1. VP (space group P6̄m2, No. 187): r²SCAN+rVV10 enthalpy of formation -0.88 eV/atom; vs observed: VP (P63/mmc): formation enthalpy -255.2 kJ/mol (298 K)
2. CaNiAsN (space group P4/nmm, No. 129): r2SCAN meta-GGA volume 14.8 Å^3/atom
3. Mg5ZnTeS2Se3 (space group P1): DFT (PBEsol) polycrystalline longitudinal sound velocity 4.601 km s⁻¹, shear sound speed (polycrystalline) 2.187 km s⁻¹, Debye temperature derived from elastic moduli 249.8 K
4. 2H-YCuO2 (space group P63/mmc), -1.6% biaxial strain in the (10-10) plane: WC volume 14.9 Å^3/atom
5. Pt₇Ni (space group Fm3̄m, No. 225): r2SCAN meta-GGA (remark: without LO-TO splitting) top zone-centre optical mode 208 cm^-1
6. ordered Sn₀.₄Si₀.₁Ge₀.₅ (space group Imm2, No. 44), -2% isotropic strain within the (010) plane: DFT (PBEsol) (remark: without LO-TO splitting) top zone-centre optical mode 351 cm^-1
7. W2Rh3Zn (space group P4/mmm): HSE06 hybrid DFT density of states within about 0.2 eV of the Fermi energy 0.398 states/eV per atom
8. Ag2ZnTiTe4 (space group I-4): DFT (PBEsol) electron band mass 0.59 m_0
9. ZrTiGe (space group I4/mmm, No. 139): DFT (PBEsol) density of states within about 0.2 eV of the Fermi energy 0.912 states/eV per atom, Voigt–Reuss–Hill shear modulus 67.51 GPa, isotropic Young's modulus in the Voigt–Reuss–Hill (VRH) scheme 173.9 GPa, elastic stiffness c11 183.1 GPa, elastic stiffness c12 135.6 GPa, elastic stiffness c13 77.98 GPa
10. ordered CdSnAsP₀.₅Sb₀.₅ (space group C2, No. 5): PET-OMAD-S (machine-learned potential) volume 28.6 Å^3/atom
11. Mg2SeTe (space group I-42d), at 6 GPa: r2SCAN meta-GGA (remark: without LO-TO splitting) top zone-centre optical mode 346 cm^-1
12. orthorhombic SiS₂ (space group Ibam, No. 72): r²SCAN+D4 ΔE relative to I4̄2d -3.82 meV per atom
13. Sn₂Si₂CGe₃ (space group Amm2, No. 38), external pressure of 8 GPa: DFT-LDA volume 18.9 Å^3/atom
14. YGaAl2N4 (space group P-42m): r2SCAN meta-GGA electron band mass 0.25 m_0
15. PbSi₇C₂Ge₆ (space group Imm2, No. 44): MACE-MPA-0 (machine-learned potential) enthalpy of formation 0.31 eV/atom
16. RuCuAl2 (space group R3m), on the lattice of AgCuAl2: HSE06 hybrid DFT (remark: doubtful) Fermi velocity averaged over the Fermi surface 7.602 10⁵ m/s